Simulation summary

bare TiN(100) slab, reaction InMe3 → InMe2* + Me* (InMe3 = trimethylindium) at a full inhibitor layer of aniline (bound by aniline → C6H6N* + ½ H2; 4.5 per nm²), surface cell area 1.78 nm²; optB88-vdW//r²SCAN+rVV10 (remark: not checked against measurements); energy of the adsorbed products relative to the separated reactants 1.80 eV
α-cristobalite SiO2(101) with 4.9 Si-H per nm², reaction Si-H* + HfCp(NMe2)3 → Si-NMe2* + HfH(C5H5)(NMe2)2 (HfCp(NMe2)3 = (cyclopentadienyl)tris(dimethylamido)hafnium), 1.63 nm² cell; optB88-vdW//r²SCAN+rVV10 (remark: not checked against measurements); energy of the adsorbed products relative to the separated reactants -0.11 eV; ΔE, separated reactants → separated products 0.14 eV; desorption energy E_des of the gas-phase product 0.25 eV
a-Al2O3 (F coverage: 7.2 nm⁻²), reaction MoCl5 → MoCl4* + Cl*, surface cell area 1.11 nm²; rev-vdW-DF2//r²SCAN+rVV10 (remark: not checked against measurements; one patch of a glass that a learned potential made; the slab has a lower form); energy of the adsorbed products relative to the separated reactants -0.86 eV
amorphous HfO2 with 6.7 OH per nm², reaction O-H* + Y(MeCp)3 → O-Y(MeCp)2* + MeCpH (Y(MeCp)3 = tris(methylcyclopentadienyl)yttrium) at a full inhibitor layer of butanethiol (bound by BuSH + OH* → C4H9S* + H2O; 3.3 per nm²), 1.19 nm² cell; ωB97M-V//r²SCAN+rVV10 (remark: not checked against measurements; a surface atom is drawn up, over an unknown barrier; one patch of a glass that a learned potential made; the separated products may be too high); ΔE, separated reactants → separated products 0.17 eV
ruthenium (0001) with 100% of its fcc hollows filled by adsorbed H, reaction Ru(dmbd)(CO)3 → Ru(dmbd)(CO)2* + CO* (Ru(dmbd)(CO)3 = tricarbonyl(2,3-dimethylbutadiene)ruthenium), surface cell area 1.01 nm²; optB88-vdW//r²SCAN+rVV10 (remark: not checked against measurements); energy of the adsorbed products relative to the separated reactants -0.33 eV
bare W(110), reaction [C6H6N]* + WOCl4 → Cl* + [C6H6N]WOCl3* at a full inhibitor layer of aniline (bound by aniline → C6H6N* + ½ H2; 2.7 per nm²), 1.48 nm² cell; r²SCAN+rVV10 (remark: not checked against measurements); energy of the adsorbed products relative to the separated reactants -1.67 eV
bare Cu(111), reaction Hf(NMe2)4 → Hf(NMe2)3* + NMe2* (Hf(NMe2)4 = tetrakis(dimethylamido)hafnium) at a full inhibitor layer of 1,3-diisopropylimidazol-2-ylidene (bound by IiPr → IiPr*; 1.3 per nm²), 1.48 nm² cell; rev-vdW-DF2//r²SCAN+rVV10 (remark: not checked against measurements; the inhibitors move aside, over an unknown barrier); energy of the adsorbed products relative to the separated reactants 1.27 eV
amorphous MoO3 slab with a surface OH density of 4.1 per nm², modeling the native oxide on molybdenum, reaction C4H10O3P* + H2O → BuPO3H2 + OH* at a full inhibitor layer of butylphosphonic acid (bound by BuPO3H2 + OH* → PC4H10O3* + H2O; 3.4 per nm²), surface cell area 1.46 nm²; HSE06-D3(BJ)//r²SCAN+rVV10 (remark: r2SCAN+rVV10 missed its lab check on layers' densities and losses; one patch of a glass that a learned potential made); ΔE, separated reactants → separated products 1.27 eV
Mo(110) (clean surface), reaction MoO2Cl2 → MoOCl2* + O* at a full inhibitor layer of CF3C2H4SH (bound by CF3C2H4SH → C3H4SF3* + ½ H2; 5.9 per nm²), less one molecule per cell,, surface cell area 1.54 nm²; rev-vdW-DF2//r²SCAN+rVV10 (remark: not checked against measurements; other bonds change too; the inhibitors move aside, over an unknown barrier; the reference layer relaxed to a lower form); energy of the adsorbed products relative to the separated reactants -3.11 eV
amorphous Si2N2O slab bearing NH2 (1.7 nm⁻²), OH (3.4 nm⁻²) and NH (3.4 nm⁻²), reaction O-[C3H9Si]* + Ru(EtCp)2 → O-Ru(EtCp)* + [C3H9Si]EtCp (Ru(EtCp)2 = bis(ethylcyclopentadienyl)ruthenium) at a full inhibitor layer of (dimethylamino)trimethylsilane (bound by SiMe3(NMe2) + H* → SiC3H9* + C2H7N; 2.5 per nm²), less one molecule per cell,, surface cell area 1.18 nm²; r²SCAN+rVV10 (remark: not checked against measurements; its edge-sharing tetrahedra may be unusually reactive; one patch of a glass that a learned potential made; the slab has a lower form); energy of the adsorbed products relative to the separated reactants 3.02 eV; ΔE, separated reactants → separated products 3.54 eV
amorphous WO3 with 4.1 OH per nm² (a model of tungsten's native oxide), carrying the product of O-H* + Ru(tmm)(CO)3 → O-Ru(CO)3(tmm·H)*, reaction Ru(CO)3(tmm·H)* + H2 → RuH(CO)3(tmm·H)* + H* (with that H on an atom that held the fragment), surface cell area 1.46 nm²; HSE06-D3(BJ)//r²SCAN+rVV10 (remark: not checked against measurements; a product has no bond to the surface, and might desorb; one patch of a glass that a learned potential made; other bonds change too); reaction energy from the separated reactants to the adsorbed products, with the surface annealed -0.38 eV
β-Si3N4(0001) with mixed OH/NH termination (6.0 and 6.0 groups per nm², respectively), reaction O-H* + Si(nPr)(OMe)3 → O-Si(nPr)(OMe)2* + MeOH (Si(nPr)(OMe)3 = trimethoxy(propyl)silane), surface cell area 1.50 nm²; r²SCAN+rVV10 (remark: not checked against measurements; the slab has a lower form); energy of the adsorbed products relative to the separated reactants -0.82 eV; ΔE, separated reactants → separated products -0.72 eV; desorption energy E_des of the gas-phase product 0.11 eV